Formula; Space group; Theory; Remark; Formation energy [eV/atom]; experiment
Be₃HgS₄; P4̄3m; r2SCAN+rVV10; -; -0.93; -
Y₄AuCu₂Zn; R3̄m; HSE06; doubtful: it includes the strain energy of another functional's geometry; -0.46; -
TaVCu; Cmmm; r2SCAN; -; 0.06; -
HfAuIn; P6̄m2; r2SCAN+rVV10; -; -0.37; -
keatite (SiO₂); P4₃2₁2; r2SCAN; -; -3.01; SiO2 (amorphous): formation enthalpy = -903.49 kJ/mol, or -3.1213 eV/atom (298.15 K)
ScCu2Al; Fm-3m; SOGGA; -; -0.41; -
Zr6Ru2Li3Zn; I4mm; PET-OMAD-S (machine-learned potential); -; -0.10; -
Zr2Ti2Nb2Ni9; P1; MACE-MPA-0 (machine-learned potential); -; -0.25; -
ordered HgSe₀.₂Te₀.₈; Cm; SevenNet-0+D3(BJ) (machine-learned potential); -; -0.12; -
Fe3RuGa2; P1; HSE06; doubtful: it includes the strain energy of another functional's geometry; -0.19; -
SrZn2F6; P-31m; r2SCAN; -; -3.13; -
Ta₇Ni₆; R3̄m; MACE-MPA-0 (machine-learned potential); -; -0.27; -